1. Ta2Mn [I4/mmm]: PET-OMat-S (machine-learned potential) C44 96.17 GPa, Poisson's ratio (Voigt–Reuss–Hill average) 0.314, polycrystalline longitudinal elastic wave velocity v_l 4.804 km s⁻¹, aggregate shear-wave velocity V_S 2.501 km s⁻¹, Debye temperature (elastic) 332.4 K
2. Bi₄Se₃O₄ [Amm2], -3.6% biaxial strain parallel to (010): DD-RSH-CAM calculated energy band gap 0.9 eV
3. TiRu₃Al₂ [Cmmm]: PET-OMat-S (machine-learned potential) bulk modulus B 198 GPa
4. TiSnO₄ [I-4m2]: optB88-vdW cell volume per atom 13 Å3/atom